First-principles data

cesium sodium platinum arsenide (CsNaPtAs₂) (Cmcm, no. 63), (100) surface plane, film thickness 10.2 Å by AM05 → electron affinity χ 0.99 eV
AgInSeTe (R3m, no. 160), (112̄0) surface plane, film thickness 6.7 Å by DFT (PBEsol) → electron affinity χ 4.69 eV